Calculated properties

crystal  space group  theory  result
C3 Cr4 O1  Cmmm  GGA-PBEsol  N(E) within ~0.2 eV of EF 0.952 states/eV per atom; spin polarization around the Fermi energy 59.63 %; Hill-averaged shear modulus GH 109.6 GPa; VRH Young's modulus 292.0 GPa; largest atomic spin magnetic moment 1.368 Bohr magnetons; Poisson's ratio (Hill) 0.332
purple gold (AuAl₂)  -  SCAN  N(E) within ~0.2 eV of EF 0.291 states/eV per atom; Fermi-surface average of vF 11.31 10⁵ m/s